Crystal  Space group  System  Theory  Remark  Energy of substitution [eV]
YCu3O4  Pm-3n  P substituting for O, 1 in 16  DFT-PBEsol  -  3.8
AlInNi2Pd2Ti2  P-4m2  point defect Ag_Pd, 1 of 8 replaced  vdW-DF-cx  doubtful: it includes the strain energy of another functional's geometry  1.4
CuY2Mg3  R-3m  point defect Ag_Cu, 1 of 4 replaced  DFT-HSE06  doubtful: it includes the strain energy of another functional's geometry  -0.5
CaSrI4  P2/m  point defect Te_I (next to 1 Ca and 2 Sr), 1 of 16 replaced  rVV10  -  2.7
Sc3ZrCo8  R3m  Hf substituting for Sc (next to 12 Co, 1 Sc and 3 Zr), 1 in 9  DFT-HSE06  -  0.0
C15 Cr2Nb  Fd-3m  point defect Pb_Cr, 1 of 16 replaced  DFT-r2SCAN  -  1.5
MoNbTa2Se8  P-6m2  point defect Sb_Nb, 1 of 4 replaced  BEEF-vdW  doubtful: it includes the strain energy of another functional's geometry  3.6
beta-aluminum titanate  -  point defect Zn_Al, 1 of 12 replaced  DFT-PBEsol  -  6.1
SnCdSc2O6  R3  point defect Ti_Sc (site 2 of 2), 1 of 8 replaced  DFT-r2SCAN  -  2.3
GaCuPdO4  Imma  point defect Co_Pd, 1 of 4 replaced  DFT-HSE06  -  -2.6
Ta2GaC MAX phase  P63/mmc  O substituting for C, 1 in 8  DFT-HSE06  -  0.1
Sn2GeSi3N8  Cm  point defect S_N (site 1 of 6), 1 of 16 replaced  DFT-r2SCAN  -  2.5
Ga2Al4N3P3  P3m1  Sn substituting for P (next to 4 Ga), 1 in 12  DFT-PBEsol  doubtful  2.3
MoMgBa2O6  Fm-3m  point defect Cl_O, 1 of 24 replaced  DFT (LDA)  doubtful: it includes the strain energy of another functional's geometry  3.4
MnTaGe  P-62m  point defect Zr_Ta, 1 of 9 replaced  DFT-r2SCAN  doubtful: it includes the strain energy of another functional's geometry  -1.4
Na3AuO2  P42/mnm  Mg substituting for Au, 1 in 8  DFT-HSE06  -  -0.7
rock-salt MgSe  Fm-3m  Ir substituting for Mg, 1 in 16  SCAN+rVV10  -  5.0
Ruddlesden–Popper Sr3Ti2O7  I4/mmm  K substituting for Sr (12-fold site), 1 in 6  DFT-PBEsol  -  4.6
greenockite (cadmium sulfide)  -  point defect Lu_Cd, 1 of 18 replaced  DFT-PBEsol  doubtful  -1.7
rutile SnO2  P42/mnm  Zr substituting for Sn, 1 in 16  DFT-r2SCAN  -  -5.2
In2PAs  R3m  Si substituting for P (site 1 of 4), 1 in 12  DFT-r2SCAN  -  1.8
Al4ZrHf  F-43m  point defect W_Zr, 1 of 4 replaced  SevenNet-l3i5 (machine-learned potential)  -  2.5
Al9NbTi2  I4/mmm  point defect Sc_Ti, 1 of 8 replaced  DFT-PBEsol  doubtful: it relaxed to a cell whose proportions differ from the given one's by over 8%  0.3
Bi4Sr8OF2  I4/mmm  point defect Ge_Bi (14-fold site), 1 of 8 replaced  MACE-MPA-0 (machine-learned potential)  -  1.1
KTaO3  Pm-3m  Ga substituting for Ta, 1 in 8  DFT (LDA)  doubtful: it includes the strain energy of another functional's geometry  8.4
CrBa3N3  P63/m  point defect B_N, 1 of 12 replaced  DFT-r2SCAN  -  3.7
NbMoSi2C4  P3m1  Sb substituting for Si (site 1 of 2), 1 in 8  DFT-r2SCAN  -  2.8
ZnNiAs  F-43m  point defect Al_Zn, 1 of 8 replaced  MACE-MPA-0 (machine-learned potential)  -  -0.7
Al3Pt2  P-3m1  point defect Bi_Pt, 1 of 12 replaced  AM05  doubtful: it includes the strain energy of another functional's geometry  5.2
rhombohedral aluminum carbide  -  point defect S_C (6-fold site), 1 of 21 replaced  PET-MAD-S 1.6 (machine-learned potential)  -  -0.3
hexagonal pentatitanium trisilicide  -  point defect Sb_Si, 1 of 18 replaced  DFT-HSE06  -  0.9
In3Te4  R-3m  point defect Bi_In (site 1 of 2), 1 of 12 replaced  vdW-DF3-opt1  doubtful: it includes the strain energy of another functional's geometry  0.4